Calculations on the band of the skeletal bend at CH bonded to two C and Hf (the lower in wavenumber of 2 such; 2 modes per cell) at the reacting site before the step O-Hf(C5H5)(NMe2)(OH)* + H2O → O-Hf(C5H5)(OH)2* + HNMe2 (earlier: HfCp(NMe2)3 binds at O-H and loses NMe2 as HNMe2, then H2O replaces the grafted group's NMe2 with OH, releasing HNMe2) on (101) surface of α-cristobalite SiO2 with 4.9 Q³ silanols/nm² (1.6 nm² cell) with rev-vdW-DF2 (remark: such values missed their lab check in r2SCAN+rVV10) yield a harmonic band position averaged over modes with intensities as weights of 606 1/cm.